First-principles data

Within DFT (PBEsol), triclinic In₃Ga₅NAs₇ [P1, #1] is found to have a Ga₈NAs₇–In₈NAs₇ mixing energy (R3 endmembers as reference) of 35.58 meV atom⁻¹.